Crystal, Space group, Method, Remark, Mixing energy relative to Pb2SnSSe2 and Pb2SnSTe2 in the I4/mmm structure [meV/atom]
Pb4Sn2S2TeSe3, "Amm2, No. 38", MACE-MPA-0 (machine-learned potential), doubtful: the cell and its end members may not have kept one structure, 11.71
Pb2SnSTeSe, "Cmcm, No. 63", HSE06 hybrid DFT, doubtful: the cell and its end members may not have kept one structure, 14.39
Pb4Sn2S2Te3Se, "Amm2, No. 38", DFT (PBEsol), doubtful: the cell and its end members may not have kept one structure, 10.05